{"formula": "reactant complex (RC) of the protolysis Ga(CH3O)(CH3)2(g) + CH3OH(g) → Ga(CH3O)2(CH3)(g) + CH4(g)", "case": "singlet state", "xc": "ωB97M-V//ωB97X-D3(BJ)", "remark": "not checked against measurements", "H − H(separated reactants) at 298 K [kJ mol⁻¹]": -60.6}
{"formula": "hydroxylated α-cristobalite SiO2(101) with 4.9 single silanols per nm²", "case": "reaction O-SiMe2Cl* + O3 → O-SiMeCl(OOOMe)* (oxidant's insertion; following O-H* + SiMe2Cl2 → O-SiMe2Cl* + HCl; the grafted Si is bonded to one O of the surface), lateral cell area of 1.63 nm²", "xc": "ωB97M-V//r2SCAN+rVV10", "remark": "not checked against measurements", "E_ads of the unreacted molecule (negative = bound) [eV]": -0.08, "product energy referenced to the separated reactants [eV]": -3.03, "E(product, best site found) − E(separated reactants) [eV]": -3.13}
{"formula": "ZnGaInO4", "sg": "P2/m", "case": "Li incorporated on the Zn sublattice neighboring a F interstitial defect, Ga and Zn ordered in rows, charge -1, spin 1/2, about C1 symmetry, nucleus: In with 6 O at 2.14 to 2.23 Å, 5.04 Å from the atom with the most spin", "xc": "HSE", "remark": "the sign means little, as η is near 1", "e²Qq/h of ¹¹⁵In [MHz]": -155, "electric field gradient asymmetry parameter": 0.98}
{"formula": "hydroxylated monoclinic HfO2 (-111) facet with 2.3 terminal OH and 2.3 μ-OH groups per nm²", "case": "surface O atom (bonded to H and Hf, and to Hf of the adsorbate; 0.2 Å above the adsorbate-free surface's top heavy atom) beside intact adsorbed Hf(OtBu)4, coverage 0.57 × 10¹⁴ cm⁻²", "xc": "PBEsol ΔSCF on r2SCAN+rVV10 geometries", "remark": "its lab check passed, but had no case like this", "O 1s core ionization energy (relative to the vacuum level of the surface with no adsorbate, calibrated using one experimental peak) [eV]": 536.78, "ΔBE(O 1s) vs. the substrate peak [eV]": 1.43}
{"formula": "otherwise H-terminated Si(110)", "case": "band of the wag of H bonded to B and Ge (mixed with the rock of BH2 bonded to two Ge; twist of BH2 bonded to two Ge; one mode per cell) at the reacting site after the step B2H6(g) → BH3* + BH3(g) (at two bonded surface atoms (bare Ge and bare Ge)), A_cell = 1.3 nm²", "xc": "rev-vdW-DF2", "remark": "not checked against measurements; the product may have lower forms", "infrared intensity I⊥ (per cell, field perpendicular to the surface plane) [km/mol]": 0.0}
{"formula": "CoSi2(110) slab with Co/Si termination carrying adsorbed Co(CH3N(CH2)CH2CH2N(CH3)CH3)", "xc": "RPBE//rev-vdW-DF2", "remark": "the same calculation in rev-vdW-DF2 missed its lab check", "formation energy referenced to solid Co and gas-phase CH4, NH3 and H2 [eV]": 7.04}
{"formula": "amorphous In-Ga-Zn oxide (In:Ga:Zn = 3:1:1)", "case": "In atom (bonded to 5 O; to 6 O without the defect; 2.99 Å from the defect) at interstitial H (charge -1; as a hydroxyl; nearest metals Zn at 2.3 Å, In at 2.5 Å, Zn at 2.5 Å, In at 2.7 Å and In at 3.0 Å)", "xc": "HSE06 on r2SCAN geometries", "remark": "such values missed their lab check, which had only other elements; a learned potential made the glass; metals trap two of the electrons, and in HSE06 such forms are almost never as stable as charge +1", "C_Q (e²qQ/h) of ¹¹⁵In [MHz]": 197}
{"formula": "HCOOH* → CHOH* + O* on Cp-precovered Ir(111) (1.9 Cp/nm²)", "case": "lateral cell area: 1.61 nm²", "xc": "RPBE//rev-vdW-DF2", "remark": "the layer has a lower arrangement that the search missed; the reactant is unbound in this method, so this means little", "barrier height from the adsorbed reactant to the transition state [eV]": 0.99}
{"formula": "amorphous phase of In-Ga-Zn-O with 1:1:2 cation stoichiometry", "case": "O atom (bonded to 1 In, 1 Ga and 2 Zn; 2.93 Å from the defect) at an O vacancy with one H 2.1 Å away (charge -1; as H on metal; the missing O was bonded to 2 Ga and 1 Zn; the metals nearest to the vacant site are Ga at 1.4 Å, Ga at 1.4 Å, Zn at 2.1 Å, In at 3.1 Å and Zn at 3.1 Å)", "xc": "HSE06 on r2SCAN geometries", "remark": "such values missed their lab check; a learned potential made the glass; metals trap two of the electrons, and in HSE06 such forms are almost never as stable as charge +1; the sign means little, as η is near 1", "nuclear quadrupole coupling constant C_Q of ¹⁷O [MHz]": 2.17}
{"formula": "bare AlN(10-10)", "case": "band of the C-H stretch of CH3 bonded to N (the 2nd highest in wavenumber of 6 such; 2 modes per cell) at the reacting site after the step Hf(NMe2)4 → Hf(NMe2)3* + NMe2*, 0.9 nm² cell", "xc": "rev-vdW-DF2", "remark": "the product may have lower forms", "mean bond length ⟨r⟩ of the stretching bonds [Å]": 1.095}
{"formula": "m-HfO2 (-111) slab in vacuum (P21/c, 6 cation layers)", "case": "clean surfaces, 2 Y substituting for Hf and 1 O vacancy per 44 Å² cell, dopants in the surface cation layer", "xc": "r2SCAN on r2SCAN+rVV10 geometries", "remark": "the same calculation in r2SCAN+rVV10 missed its lab check", "segregation energy relative to the middle of the film (negative = favorable) [eV per Y]": -1.195}
{"formula": "a-Ga2O3", "case": "O atom (neighbours Ga at 1.82 Å (which has 4 O), Ga at 1.94 Å (5 O), Ga at 1.98 Å (6 O); 2.28 Å from the defect) at an O vacancy (charge +2; the missing O was bonded to 3 Ga; nearest metals Ga at 2.1 Å, Ga at 2.1 Å, Ga at 2.2 Å, Ga at 3.1 Å and Ga at 3.1 Å)", "xc": "LAK ΔSCF on r2SCAN geometries", "remark": "not checked against measurements; a learned potential made the glass; without the cell's charged background, about 0.2 eV higher per unit of positive charge", "oxygen 1s core-level binding energy minus its mean value in the film without defects [eV]": 0.75}
{"formula": "protolytic cleavage of a ligand from RhCl3 by (CH3)3CNH2 yielding Rh((CH3)3CNH)Cl2 and HCl in the gas phase", "xc": "transition-state theory with Eckart tunneling on ωB97M-V//ωB97X-D3(BJ)", "remark": "this method missed its lab check on rates; a ground state's spin is unsure; needs a change of spin, so may be far slower; overstated, as the saddle lies below the reactants; the pair may be trapped as a complex", "log₁₀ k∞ at 100 °C (singlet PES, k∞ in cm³ molec⁻¹ s⁻¹)": -11.5, "log₁₀ k∞ at 200 °C (singlet PES, k∞ in cm³ molec⁻¹ s⁻¹)": -12.3, "log₁₀ k∞ at 300 °C (singlet PES, k∞ in cm³ molec⁻¹ s⁻¹)": -12.8, "log₁₀ k∞ at 400 °C (singlet PES, k∞ in cm³ molec⁻¹ s⁻¹)": -13.1}
{"formula": "gaseous Ti(NMe2)(OH)3", "case": "name: (dimethylamido)trihydroxotitanium", "xc": "binary-encounter-Bethe (BEB) theory on G0W0 levels//ωB97X-D3(BJ)", "remark": "not checked against measurements", "electron-impact total ionization cross section (TICS) at 10 eV [Å²]": 0.191, "electron-impact total ionization cross section (TICS) at 12 eV [Å²]": 0.632, "electron-impact total ionization cross section (TICS) at 15 eV [Å²]": 2.46, "electron-impact total ionization cross section (TICS) at 20 eV [Å²]": 6.36, "electron-impact total ionization cross section (TICS) at 30 eV [Å²]": 12.1, "electron-impact total ionization cross section (TICS) at 50 eV [Å²]": 17.1}
{"formula": "(111)Si/SiO2 structure", "case": "O atom (bonded to 2 Si at 1.63 to 1.64 Å with an angle of 150°; 0.0 Å from the defect's centre; 4.2 Å into the amorphous SiO2 from the interface) at an O dangling bond (backed by one Si) (charge +1; 4.2 Å into the amorphous SiO2 from the interface) in a stack", "xc": "HSE", "remark": "one small model of the interface; atoms move off their sites; the defect has rebonded away from its first site", "ground-state intrinsic atomic orbital (IAO) charge on the oxygen atom [e]": -0.92}
{"formula": "diamond(111), with one H on each top C atom, after replacing 4.6 H per nm² by F", "case": "removal of one surface atom as CF4(g), A = 0.88 nm² per surface cell", "xc": "HSE06//r2SCAN+rVV10", "remark": "not checked against measurements; an upper bound", "E_removal (easiest site found, any ligands from the surface) [eV]": 10.21}
{"formula": "HfZrO4", "sg": "Pc", "case": "Sc on Hf's site, polar orthorhombic phase, Hf and Zr in alternate (001) planes, charge 0, spin 1/2, about C1 symmetry, nucleus: Zr with 7 O at 2.02 to 2.27 Å, 2.27 Å from the atom with the most spin", "xc": "HSE", "remark": "a lower, rearranged state exists; the isotropic part is numerically unsure by about 3 MHz; the isotropic part lacks core polarization", "zirconium-91 principal hyperfine coupling (smallest in magnitude) [MHz]": 7.99, "A(⁹¹Zr) principal value (middle in magnitude) [MHz]": 8.12, "⁹¹Zr principal hyperfine coupling constant of largest magnitude [MHz]": 8.84}
{"formula": "reaction of InCl2(H2O)–OIn(OH)2(H2O) (model compound for In2O3) with HF and the H3O⁺ ion that cleaves the In–O linkage in water", "case": "3 additional H2O treated explicitly, pre-associated etchant at 1 mol dm⁻³, initial addition of the new group to the metal as an alternative to the lowest route found", "xc": "PBE0-D3(BJ)/SMD//B3LYP-D4", "remark": "this method missed its lab check; rough, as a constrained structure stands in for a saddle; a structure keeps a stray imaginary mode; the metal has fewer neighbors than in many solids, so may react far more easily than its film; the metal may hold too few waters; ωB97M-V's barriers on metals are below measured ones; forms with a further bridge, which can be much lower, were left out", "Δ‡G at 25 °C (greatest increase from the reactants or any preceding local minimum) [kJ mol⁻¹]": 36.6}
{"formula": "layer of N adatoms on the stepped Rh(211) face", "case": "N coverage of 5.6 atoms/nm²", "xc": "r2SCAN+rVV10 on rescaled rev-vdW-DF2 geometries", "remark": "the same calculation in rev-vdW-DF2 missed its lab check on pure metals; the slab may have a lower magnetic state; metastable, as a structure with two adatoms bonded lies lower", "average binding energy per N with μ_N = E(NH3, g) − (3/2) E(H2, g), negative if exothermic [eV]": 0.54}
{"formula": "RhF6(ads) → RhF5(ads) + F(ads) on Si-terminated RhSi(011), MnP structure with axes b < a < c, at an H precoverage of 12.6 nm⁻²", "case": "lateral cell area: 1.58 nm²", "xc": "harmonic transition-state theory on optB88-vdW//rev-vdW-DF2", "remark": "the same calculation in rev-vdW-DF2 missed its lab check on clean surfaces' barriers; any barrier to entering the layer is left out; may be too fast, as any rise to the separated fragments isn't counted", "log10 of the unblocked reaction probability per gas-surface encounter at 300 °C (no blocking by the layer)": 0.0}
{"formula": "Si2N2O (amorphous)", "case": "reaction Si-N + CH3OH → Si-OCH3 + H-N of one molecule with one Si-N bond, one bond picked for low TS energy, r = 1.72 Å, attacked Si coordination: 1 O + 3 N, leaving N coordination: 3 Si (87°, 122° to the bond)", "xc": "transition-state theory on r2SCAN+rVV10", "remark": "not checked against measurements; a learned potential made the glass; the attacked bond doesn't fully break; no tunnelling or back reaction", "decadic logarithm of the kinetic prefactor in s⁻¹ with the zero-point vibrational term at 25 °C": 15.1, "base-10 logarithm of the unimolecular rate constant in s⁻¹ for reaction of the pre-reactive complex at 400 °C": 6.2, "log10 of the reaction rate per bond in s⁻¹ at 400 °C, in equilibrium with the gas at 1 bar": -3.6, "decadic logarithm of the kinetic prefactor in s⁻¹ with the zero-point vibrational term at 400 °C": 14.0, "base-10 logarithm of the unimolecular rate constant in s⁻¹ for reaction of the pre-reactive complex at 900 °C": 9.2, "log10 of the reaction rate per bond in s⁻¹ at 900 °C, in equilibrium with the gas at 1 bar": -0.6}
{"formula": "bare α-Al2O3(0001)", "case": "Se atom (bonded to 2 H, and to Al of the surface) of intact adsorbed H2Se, coverage 0.73 per nm²", "xc": "HSE06 ΔSCF on r2SCAN+rVV10 geometries", "remark": "not checked against measurements; at best metastable, as a reacted form is lower", "Se 3d5/2 chemical shift referenced to the selenium atom bonded to 2 H in the free H2Se molecule [eV]": -0.36}
{"formula": "ordered GeSe0.25S0.75", "sg": "P-1", "case": "Na interstitial defect, chemically ordered alloy", "xc": "DD-RSH-CAM", "remark": "the guest may have taken a host atom's site; this charge state isn't settled", "d_min(Na–S), q = -1 [Å]": 2.72}
{"formula": "Sr and Sn co-doped wurtzite GaN (4.17% and 4.17% of cation sites, respectively)", "case": "stress-free, one Ga44Sr2Sn2N48 SQS, homogeneous ferroelectric reversal along the path through the layered-hexagonal nonpolar reference", "xc": "DFT-LDA", "remark": "the same calculation in r2SCAN+rVV10 missed its lab check; real films switch at far lower fields", "Ec (intrinsic, max. path slope, forward) [MV/cm]": 39.4, "backward intrinsic coercive field (maximum-slope estimate from the switching path) [MV/cm]": 38.9}